Simulation summary

We ran PBEsol ΔSCF on r²SCAN+rVV10 geometries on an N atom (bonded to 2 C and Sn) of intact adsorbed Sn(NMe2)4 on bare MgO (100) substrate (coverage 0.71 per nm²) (remark: its lab check passed, but had no case like this) and found that its BE(N 1s) relative to E_vac of the surface prior to adsorption (single-line experimental calibration) is 402.30 eV.

We ran PBEsol ΔSCF on r²SCAN+rVV10 geometries on an N atom (in Cl2H3N2Si; bonded to H, N and Si) of the adsorbed product of the step N-SiCl3* + N2H4 → N-SiCl2(NHNH2)* + HCl (earlier: SiCl4 binds at N-H and loses Cl as HCl) on β-Si3N4(0001) with 6.0 NH2 and 6.0 NH per nm² (coverage 0.67 per nm²) (remark: its lab check passed, but had no case like this; the product may have lower forms) and found that its BE(N 1s) relative to E_vac of the surface prior to adsorption (single-line experimental calibration) is 404.03 eV and its N 1s BE shift from the substrate signal is 3.48 eV.

When a surface N atom (bonded to H and Si, and to Zr of the adsorbate; accepting an H bond from N; level with the adsorbate-free surface's top heavy atom) beside the adsorbed product of the step N-H* + Zr(NMe2)4 → N-Zr(NMe2)3* + HNMe2 on α-cristobalite SiO2(101) with 4.9 NH2 per nm² (coverage 0.61 per nm²) is calculated with PBEsol ΔSCF on r²SCAN+rVV10 geometries (remark: its lab check passed, but had no case like this; one of several forms of this termination; the surface is metastable, as it has a lower form; the product may have lower forms), the BE(N 1s) relative to E_vac of the surface prior to adsorption (single-line experimental calibration) is 401.30 eV.

We ran r²SCAN ΔSCF on r²SCAN+rVV10 geometries on an N atom (in C9H17N2Zr; bonded to 2 C and Zr, and to Zn of the surface; one of 2 alike) of the adsorbed product of the step ZrCp(NMe2)3 → Zr(C5H5)(NMe2)2* + NMe2* on clean wurtzite ZnO(10-10) (coverage 0.75 per nm²) (remark: its lab check passed, but had no case like this; the product may have lower forms) and found that its BE(N 1s) relative to E_vac of the surface prior to adsorption (single-line experimental calibration) is 403.63 eV.

When an N atom (in C2H8AlN2; bonded to H, N and Al; accepting 2 H bonds from N, donating an H bond to N) of the adsorbed product of the step N-AlEt2* + N2H4 → N-AlEt(NHNH2)* + C2H6 (earlier: AlEt3 monomer binds at N-H and loses Et as C2H6) on AlN(10-10) with 1 ML of NH2 on Al and 1 ML of H on N (1 ML = one per top-layer atom of that element) (coverage 1.08 per nm²) is calculated with PBEsol ΔSCF on r²SCAN+rVV10 geometries (remark: its lab check passed, but had no case like this; the product may have lower forms), the BE(N 1s) relative to E_vac of the surface prior to adsorption (single-line experimental calibration) is 402.31 eV and the N 1s BE shift from the substrate signal is 1.37 eV.

We ran PBEsol ΔSCF on r²SCAN+rVV10 geometries on an N atom (in C4H12HfN2; bonded to 2 C and Hf, and to Hf of the surface) of the adsorbed product of the step O-H* + O-Hf(NMe2)3* → (O)2Hf(NMe2)2* + HNMe2 (earlier: Hf(NMe2)4 binds at O-H and loses NMe2 as HNMe2) on hydroxylated monoclinic HfO2(001), with 7.6 bridging OH per nm² (coverage 0.95 per nm²) (remark: its lab check passed, but had no case like this; the product may have lower forms) and found that its BE(N 1s) relative to E_vac of the surface prior to adsorption (single-line experimental calibration) is 403.15 eV.

We ran PBEsol ΔSCF on r²SCAN+rVV10 geometries on an N atom (in C2H6N; bonded to 2 C, and to Ti of the surface) of the adsorbed product of the step Hf(NMe2)3* → Hf(NMe2)2* + NMe2* (earlier: Hf(NMe2)4 dissociates at its bond to NMe2) on bare TiN (100) substrate (coverage 0.86 per nm²) (remark: its lab check passed, but had no case like this; the program warned about the relaxation's electronic state; the product may have lower forms) and found that its N 1s binding energy (referenced to the Fermi level, calibrated to one measured line) is 397.92 eV and its N 1s BE shift from the substrate signal is 0.48 eV.